Computed values

The vacancy–C complex (V_Si–C_Si) in 4H-SiC [P6₃mc] (4H polytype, charge -1, spin 3/2, on the hexagonal site of Si and the quasi-cubic site of Si, about Cs symmetry, nucleus: C with 1 C at 1.69 Å and 3 Si at 1.93 to 1.94 Å, 2.73 Å from the atom with the most spin) was studied in r2SCAN on HSE06 geometries (remark: in a test radical the isotropic part was over 25% off the all-electron value), where its isotropic ¹³C hyperfine coupling constant equals 14.4 MHz and its dipolar part of the ¹³C hyperfine interaction, (A∥ − A_iso)/2 equals -0.84 MHz.